Computed values

Within r2SCAN+rVV10, the (11-20) surface of ScZr2NbFe8 (P3m1) is found to have a specific surface energy of 2.75 J/m^2.
Within r2SCAN+rVV10, MgGe2Se5 (Cmcm) is found to have a calculated direct band gap of 0.96 eV.
SrCuRuO₅ (C2/c, monoclinic) was studied in DFT-r2SCAN, where its E(lowest non-altermagnetic order) − E(lowest altermagnetic order) equals -17.2 meV per magnetic atom.
TlMg₂OsO₆ (C2, monoclinic) was studied in DFT-HSE06, where its calculated direct band gap equals 2.24 eV and its mass density equals 7.54 g/cc.
SbI2Cl (P21) was studied in r2SCAN+rVV10, where its bulk modulus K equals 9 GPa.
LiFeCr₄S₈ (F4̄3m, cubic) (start: HSE06) was studied in G₀W₀@HSE06, where its HSE06+G0W0 band gap equals 1.77 eV, its minimum spin-conserving direct band gap (HSE06+G0W0) equals 2.04 eV, its spin splitting of the conduction band edge (HSE06+G0W0) equals 1.22 eV and its splitting between majority- and minority-spin valence band edges in HSE06-based G0W0 equals 0.09 eV.
A (1 0 0) slab of CrBe₄H₄ (I4/mmm, tetragonal) (non-spin-polarized) was studied in DFT-PBEsol, where its specific surface energy equals 0.38 J/m^2.
Within DFT-HSE06, NaCrTe₂ (P6₃mc, hexagonal) is found to have a calculated electronic band gap of 0.52 eV.